reaction Mo(CH2CHCH2)Cp(CO)2* → Mo(CH2CHCH2)Cp(CO)* + CO* on Mo(321) precovered with 1.8 (Cp) per nm², periodic surface cell of 1.67 square nanometres
functional: optB88-vdW//rev-vdW-DF2
remark: the same calculation in rev-vdW-DF2 missed its lab check on clean surfaces' barriers; the clean surface was searched harder than the layer
ΔΔE_TS (covered − clean, each vs. gas phase): 0.38 eV